Calculated properties

| Formula | Symmetry | Case | Theory | Remark | Result |
|---|---|---|---|---|---|
| Hf(MeCp)2Me(OMe) adsorbed on bare W(110) | - | molecular adsorption, coverage 0.67 nm⁻² | vdW-DF2 | the same calculation in r2SCAN+rVV10 missed its lab check; partly dissociated, with a bond stretched by over 18% | adsorption energy (negative if bound) -1.48 eV |
| amorphous In-Ga oxide (In:Ga = 3:1) | - | O atom (neighbours In at 2.05 Å (which has 4 O), In at 2.11 Å (6 O), In at 2.13 Å (4 O); 2.97 Å from the defect) at an O vacancy with one H 3.7 Å away (charge -1; as H on metal; the missing O was bonded to 2 In and 1 Ga; the metals nearest to the vacant site are In at 2.0 Å, In at 2.0 Å, In at 3.4 Å, In at 3.4 Å and In at 3.5 Å) | LAK ΔSCF on r²SCAN geometries | not checked against measurements; a learned potential made the glass; metals trap two of the electrons, and in HSE06 such forms are almost never as stable as charge +1; without the cell's charged background, about 0.2 eV higher per unit of positive charge | core-level O 1s binding-energy shift (relative to its element's mean in the defect-free film) -0.72 eV |
| RhSi | Pnma | P on Si's site near Si on Rh's site | LAK + defect scattering theory | not checked against measurements; only the initial slope, as a whole at.% may add far less | residual resistivity in the dilute limit (averaged over directions) 226 μΩ cm per at.% |
| α-cristobalite SiO2(101) with 4.9 single silanols per nm² | - | Sb atom (in C2H6O2Sb; bonded to 2 O, and to O of the surface) of the adsorbed product of the step O-Sb(OEt)2* + H2O → O-Sb(OH)(OEt)* + EtOH (earlier: Sb(OEt)3 binds at O-H and loses OEt as EtOH), coverage 0.61 per nm² | r²SCAN ΔSCF on r²SCAN+rVV10 geometries | not checked against measurements; the product may have lower forms | initial-state part of the Sb 3d5/2 shift (relative to Sb bonded to 3 O in gaseous Sb(OEt)3) 1.34 eV |
| surface step MoI4* + H* → MoI3* + HI* on an Mo(110) slab carrying 10.7 preadsorbed H atoms per nm² | - | A = 1.12 nm² | harmonic transition-state theory on rev-vdW-DF2 | this method missed its lab check on clean surfaces' barriers; it may split as it lands; the barrier may be too high, as the path starts above the reactants' lowest state; close to its periodic image, so may depend on the cell's size; only an estimate, as no saddle converged; may be too fast, as any rise to the separated fragments isn't counted | log10 of the forward rate constant in s⁻¹ (200 °C, per site at unit coverages) -12.5; log10 of the forward rate constant in s⁻¹ (300 °C, per site at unit coverages) -8.0; log10 of the forward rate constant in s⁻¹ (400 °C, per site at unit coverages) -4.8 |
| hydroxylated monoclinic HfO2(-111) surface bearing 2.3 terminal OH and 2.3 bridging OH per nm² | - | reaction O-H* + SiH2Me2 → O-SiHMe2* + H2 (first ligand exchange), simulation cell of area 1.31 nm² | HSE06-D3(BJ)//r²SCAN+rVV10 | r2SCAN+rVV10 missed its lab check on barriers; a higher saddle may lie on the way; other bonds change too | activation barrier (from the adsorbed state) 0.90 eV; transition-state energy (relative to the separated reactants) 0.05 eV; reverse barrier (from the adsorbed products) 0.82 eV; overall barrier (largest rise from any state to a later one, desorption included) 0.90 eV |
| CH3OH* → CH3O* + H* step on the (10-15) facet of Ru precovered with 0.6 p-cymene per nm² | - | 1.69 nm² cell, cymene: p-cymene | RPBE//rev-vdW-DF2 | not checked against measurements; the search may have missed a lower arrangement of the layer | reaction energy (each species adsorbed separately) -0.84 eV |
| Si | - | Zn–Cr complex (Zn(Si)–Cr(i)), q = +1, S = 3/2, approximately C_3v symmetry | HSE06 | may be spin-contaminated | net spin on all the Cr atoms 3.61 electrons; net spin on all the Si atoms -0.47 electrons; net spin on all the Zn atoms -0.14 electrons |
| alpha-Al2O3 | - | La–vacancy complex (LaAl–VO), global-minimum configuration found for each charge state | DD-r²SCAN | not checked against measurements | transition level above valence band (+2/+1) 5.29 eV; pressure coefficient of the transition level's height above the valence band (+2/+1) -9 meV/GPa; pressure coefficient of the transition level's depth below the conduction band (+2/+1) 59 meV/GPa |
| ZnO | - | Se-on-O substitution (SeO), net magnetization 1 μB (q = +1), 0 μB (q = 0) | HSE06 | from an extrapolated curve; such barriers missed their lab check, and real ones can be far lower | Marcus capture barrier (electron capture at charge +1) 1.26 eV; classical capture barrier from the configuration-coordinate curves (hole capture at charge 0) 0.02 eV; Marcus capture barrier (hole capture at charge 0) 0.03 eV |
| clean β-Si3N4(0001) surface | - | surface Si atom (bonded to 3 N, and to Cl of the adsorbate; 0.2 Å below the adsorbate-free surface's top heavy atom; one of 2 alike) beside reacted Cl2 (split into 2 × Cl (on Si)), surface concentration Γ = 0.67 nm⁻² | r²SCAN+rVV10 | the surface is metastable, as it has a lower form; other products may be lower | shortest bond length Si-N 1.70 Å; longest bond length Si-N 1.78 Å; bond length Si-Cl (to the adsorbate) 2.01 Å |
| Mo(cyclo[CCHCHCHCH]) adsorbed on Mo/Si-terminated tetragonal MoSi2(110) | - | - | r²SCAN+rVV10//rev-vdW-DF2 | the same calculation in rev-vdW-DF2 missed its lab check | formation energy (against Mo(s), CH4(g) and H2(g)) 6.29 eV |
| GaN | - | Zn–Li complex (Zn(Ga)–Li(i)), charge 0, atom: N with 1 Li at 1.93 Å, 3 Ga at 1.93 to 1.95 Å and 1 Zn at 2.11 Å, 1.9 Å from the defect | r2SCAN | - | Bader charge of N (ground state) -1.65 e; change in the Bader charge of N (from the perfect crystal) -0.04 e |
| [Cd(C2O4)(OH)(H2O)3]− in water | - | octahedral, singlet, ligand bound by 2 carboxyl O; ligand, in any protonation state: oxalate | ωB97M-V/SMD//B3LYP-D4 with 12 explicit outer waters | - | total intrinsic atomic orbital charge on the outer waters -0.20 e |
| atomic fluorine adsorbed on the Ni–Si-terminated (010) surface of NiSi | - | axes b < a < c, the most weakly bound atom of an adsorbed layer of 10.4 F atoms/nm² (6 per cell), with the others left on the surface, most stable site | rev-vdW-DF2 | metastable, as a structure with a displaced host atom lies lower | height of F above the clean surface's top atoms 1.89 Å; distance from F to the nearest Si 1.65 Å; distance from F to the nearest other F of the layer 2.47 Å; Bader charge of F -0.80 e |
| W_i in amorphous Al3O3N | - | mean of per-cell minimum-energy sites | HSE06 on r²SCAN geometries | not checked against measurements; a learned potential made the glass | transition level above valence band (+4/+3) 1.91 eV; transition level above valence band (+3/+1) 2.98 eV; transition level above valence band (+1/0) 3.43 eV |
| ZnTe | F-43m | Bi on Zn's site, in its lowest form at each charge | HSE06 | not checked against measurements | lowest principal value of the elastic dipole (positive if it expands the crystal) (charge 0) 6.4 eV; middle principal value of the elastic dipole (positive if it expands the crystal) (charge 0) 9.1 eV; highest principal value of the elastic dipole (positive if it expands the crystal) (charge 0) 9.1 eV |
| InGaAs2 | - | struck Ga lattice atom, CuAu-ordered zinc-blende lattice, recoiling atom coordinated by 4 As, 144-atom supercell at 0 K, launched roughly 3° away from [-1-1-1] (68° from the nearest bonded neighbour), 2.2 Å impact parameter on the In atom 3.5 Å ahead | r²SCAN molecular dynamics | - | farthest excursion of the struck atom (after a recoil of 6.91 eV) 3.31 Å; farthest excursion of the struck atom (after a recoil of 7.57 eV) 4.16 Å; farthest excursion of the struck atom (after a recoil of 8.29 eV) 5.10 Å |
| a-GaZnO (Ga:Zn = 5:1) | - | Ga atom (bonded to 4 O; 2.51 Å from the defect) at an O vacancy (charge +2; the missing O was bonded to 3 Ga; nearest metals Ga at 2.2 Å, Ga at 2.4 Å, Ga at 2.5 Å, Ga at 2.5 Å and Ga at 2.8 Å) | LAK on r²SCAN geometries | such values missed their lab check; a learned potential made the glass; includes a lasting rearrangement of the glass | quadrupole coupling C_Q of ⁷¹Ga -21.4 MHz |
| Al7BN8 | Cm | Fe-on-B substitution (FeB), chemically ordered alloy | DD-RSH-CAM | less sure for a partly filled d or f shell; the carriers may be the host's own; a charge may not be stable; this method missed its lab check | transition level above valence band (-1/-3) 5.50 eV; transition level below conduction band (-1/-3) 0.39 eV |
| WC | P-6m2 | Ti randomly substituted for W, c = 2.9/100 per lattice site, or 6% relative to W sites only | LDA on PBEsol geometries | - | density of states at the Fermi level 0.23 states/(eV atom) |
| isolated Mo adatom at the A step of stepped Au(111) (square microfacet) | - | - | transition-state theory on PBEsol with r²SCAN+rVV10's prefactor | the same calculation in r2SCAN+rVV10 missed its lab check on barriers; the adatom is metastable, as it's lower once it enters or rearranges the surface | rate per path of hopping along the step's foot (25 °C) 44 s⁻¹; rate per path of hopping along the step's foot (100 °C) 6800 s⁻¹; rate per path of hopping along the step's foot (250 °C) 2.1e+06 s⁻¹; rate per path of hopping along the step's foot (400 °C) 5.2e+07 s⁻¹ |
| an Al vacancy near the interface of pseudomorphic Al0.5Ga0.5N on GaN(0001) | - | 3.5 Å into the Al0.5Ga0.5N from interface 2, the N face, (000-1), of GaN against Al0.5Ga0.5N, at a site bonded to 4 N | HSE06 | one site in one model; a metastable level; the defect moves or rebonds away from this site; a broken-symmetry spin state; this method missed its lab check; includes rebonding | vertical level above valence band of GaN (charge +2 to +1) 2.62 eV; relaxation energy after the vertical transition (charge +2 to +1) 2.01 eV; mass-weighted displacement ΔQ between the charge states (+2/+1) 10.8 amu^½ Å |
| Ge(100)-(2×1) with one H on each dimer atom and adsorbed RuO4 | - | molecular adsorption, coverage 0.78 nm⁻² | r²SCAN+rVV10 | not checked against measurements; the gap nearly closes, so it's sensitive to the cell and method; at best metastable, as a reacted form is lower in r2SCAN+rVV10 | adsorption energy (negative if bound) -0.59 eV |
| alpha-BeO | - | N at an interstitial site (N(i)), at the lowest point of the migration energy curve | HSE06 | not checked against measurements | relaxation volume (charge -1, Fermi level at the valence band top) 14.8 Å³; relaxation volume (charge -1, Fermi level at the conduction band bottom) 6.8 Å³ |
| amorphous HfO2 on amorphous In3GaZn2O8 | - | O atom (bonded to 2 Zn at 1.99 to 2.04 Å, 1 Hf at 2.12 Å and 1 In at 2.22 Å; 2.8 Å from the defect's centre; 1.1 Å into the amorphous In3GaZn2O8 from the interface) at an O vacancy with added NH (charge 0; 0.1 Å into the amorphous In3GaZn2O8 from the interface) in a stack | PBEsol ΔSCF on HSE06 geometries | atoms' shifts narrowly missed their lab check; one small model of the interface; a lower structure may be missing | core-level O 1s binding-energy shift (relative to the same atom without the defect) -0.01 eV; initial-state part of the O 1s shift (relative to the same atom without the defect) 0.05 eV; final-state (screening) part of the O 1s shift (relative to the same atom without the defect) -0.06 eV |
| 4H-SiC | - | P–Sc complex (PSi–ScSi), 4H polytype, charge +1, spin 1/2, on the quasi-cubic site of Si and the quasi-cubic site of Si, about C1 symmetry, nucleus: C with 4 Si at 1.88 to 1.90 Å, 2.8 Å from the atom with the most spin | PBEsol on HSE06 geometries | - | isotropic ¹³C hyperfine coupling a 5.33 MHz; axial ¹³C hyperfine coupling b (A∥ = a + 2b) 7.71 MHz; net spin on the atom (in its Voronoi cell) 0.070 electrons |
| a-InGaZnO4 (cooling rate 3 K/ps) | - | In atom (bonded to 5 O at 2.10 to 2.18 Å), quenched structure 6, no defects | r2SCAN | such values missed their lab check, which had only other elements; a learned potential made the glass | quadrupole coupling C_Q of ¹¹⁵In 317 MHz; field-gradient asymmetry η 0.11 |
| gaseous BF3 | - | name: boron trifluoride | binary-encounter-Bethe (BEB) theory on G0W0 levels//ωB97X-D3(BJ) | not checked against measurements | total electron-impact ionization cross section at 20 eV 0.346 Å²; total electron-impact ionization cross section at 30 eV 1.80 Å²; total electron-impact ionization cross section at 50 eV 3.52 Å²; total electron-impact ionization cross section at 70 eV 4.31 Å²; total electron-impact ionization cross section at 100 eV 4.72 Å²; total electron-impact ionization cross section at 200 eV 4.45 Å² |
| initially bare tetragonal SrTiO3(001), TiO2-ended, after replacing 5.0 O per nm² by 2 Br each | - | 1.21 nm² cell | HSE06//r²SCAN+rVV10 | a rebuilt layer, which a real surface needn't reach | shift of the vacuum level from the unmodified surface (against the potential deep in the slab) 1.11 eV |
| amorphous In-Zn oxide (In:Zn = 1:2) | - | Zn atom (bonded to 5 O; 3.29 Å from the defect) at interstitial H (charge -1; as H on metal; nearest metals In at 1.9 Å, In at 2.0 Å, Zn at 2.8 Å, In at 2.9 Å and Zn at 3.1 Å) | r2SCAN | such values missed their lab check; a learned potential made the glass; usually not the lowest form at this charge | quadrupole coupling C_Q of ⁶⁷Zn -34.2 MHz; field-gradient asymmetry η 0.42 |
| normal spinel MgAl2O4 | - | Ir-on-Mg substitution (IrMg), atoms exchanged with reservoirs of the pure elements | r²SCAN with HSE06 band edges | not checked against measurements | formation energy with Fermi level in mid gap 8.98 eV; most stable charge with Fermi level in mid gap 0.00 e |